DFT results

* GeSi<sub>3</sub>O<sub>8</sub> (C2/m), +1% isotropic strain within the (010) plane: r²SCAN hole mass (harmonic mean over directions) 1.297 m_e, energy relative to the unstrained cell 2.257 meV/atom, mean in-plane stress, positive in tension 4.875 GPa
* In<sub>2</sub>TeSe (R3m): r2SCAN+D3(BJ) (remark: doubtful: it includes the strain energy of another functional's geometry) formation energy -0.5 eV/atom